Neutral lanthanum on the calcium site in tetragonal Ca$_{2}$LaAlN (space group P4/mmm, tetragonal) (30-atom cell) was studied in v2-sregTM, where its density of electronic states g(E) within roughly 0.4 eV on either side of the Fermi level equals 0.707 states/eV per atom.
Within LDA, neutral platinum on the silver site (site 1 of 2) in rhombohedral Pt$_{3}$Ag$_{4}$ (space group R3, rhombohedral) (28-atom cell) is found to have a density of electronic states g(E) within roughly 0.4 eV on either side of the Fermi level of 0.715 states/eV per atom.
Within SCAN, tetragonal Ti$_{2}$Ru$_{3}$IrAl$_{2}$ (space group P4/mmm, tetragonal) is found to have a density of electronic states g(E) within roughly 0.4 eV on either side of the Fermi level of 0.313 states/eV per atom.
Within HSE03, monoclinic Co$_{5}$NiAg$_{2}$ (space group Cm, monoclinic) is found to have a density of electronic states g(E) within roughly 0.4 eV on either side of the Fermi level of 0.359 states/eV per atom, a spin polarization ratio near the Fermi energy of -42.29 % and a largest single-site spin moment (m$_{max}$) of 2.152 μ_B.
monoclinic AgCuSnTe$_{3}$ (space group P2$_{1}$/m, monoclinic) was studied in r²SCAN, where its density of electronic states g(E) within roughly 0.4 eV on either side of the Fermi level equals 0.473 states/eV per atom.
V2Pt9Au (space group P4/mmm) was studied in r²SCAN, where its density of electronic states g(E) within roughly 0.4 eV on either side of the Fermi level equals 0.866 states/eV per atom, its spin polarization ratio near the Fermi energy equals 30.45 % and its largest single-site spin moment (m$_{max}$) equals 1.269 μ_B.
YSc3Si6Ge6 (space group Cm) was studied in GGA-PBEsol, where its density of electronic states g(E) within roughly 0.4 eV on either side of the Fermi level equals 0.356 states/eV per atom, its Voigt–Reuss–Hill shear modulus equals 62.18 GPa, its modulus of elasticity (Hill average) equals 152.5 GPa, its largest normal-mode wavenumber at the simulation cell's Brillouin-zone center equals 410.9 cm⁻¹, its mixing enthalpy with respect to C2/m Y$_{2}$Si$_{3}$Ge$_{3}$ and C2/m Sc$_{2}$Si$_{3}$Ge$_{3}$ equals 9.413 meV per atom and its Poisson's ratio (Hill) equals 0.227.
Within HSE, tetragonal Nb$_{2}$FePd (space group P4/mmm, tetragonal) is found to have a density of electronic states g(E) within roughly 0.4 eV on either side of the Fermi level of 0.716 states/eV per atom.
Within r²SCAN, Ta substituting for Ge in Sc5Ge3 (space group P63/mcm) (1 in 12) is found to have a density of electronic states g(E) within roughly 0.4 eV on either side of the Fermi level of 0.649 states/eV per atom.
Carbon substituting for boron in rhombohedral La$_{2}$Pd$_{6}$B (space group R$\bar{3}$m, rhombohedral) (1 in 4) was studied in WC, where its density of electronic states g(E) within roughly 0.4 eV on either side of the Fermi level equals 0.338 states/eV per atom.
Within GAM, a neutral Rh vacancy in YTi2Rh2 (space group I4/mmm) (25-atom cell) is found to have a density of electronic states g(E) within roughly 0.4 eV on either side of the Fermi level of 1.126 states/eV per atom.
B2 CaPd was studied in r²SCAN, where its density of electronic states g(E) within roughly 0.4 eV on either side of the Fermi level equals 0.347 states/eV per atom.
Within r²SCAN, orthorhombic Mg$_{2}$Cd$_{2}$S$_{3}$Te (space group Cmmm, orthorhombic) is found to have a density of electronic states g(E) within roughly 0.4 eV on either side of the Fermi level of 0.069 states/eV per atom.
Within r²SCAN, PbSnTe2 (space group Pmma) is found to have a density of electronic states g(E) within roughly 0.4 eV on either side of the Fermi level of 0.152 states/eV per atom.
YRh7 (space group Fm-3m) was studied in GGA-PBEsol, where its density of electronic states g(E) within roughly 0.4 eV on either side of the Fermi level equals 1.014 states/eV per atom.
Neutral iron on the nickel site (site 2 of 3) in orthorhombic FeNi$_{5}$B$_{6}$ (space group Amm2, orthorhombic) (36-atom cell) was studied in BEEF-vdW, where its density of electronic states g(E) within roughly 0.4 eV on either side of the Fermi level equals 0.393 states/eV per atom, its spin polarization ratio near the Fermi energy equals -12.00 %, its net spin magnetisation per cell equals 4.144 μ_B and its largest single-site spin moment (m$_{max}$) equals 1.058 μ_B.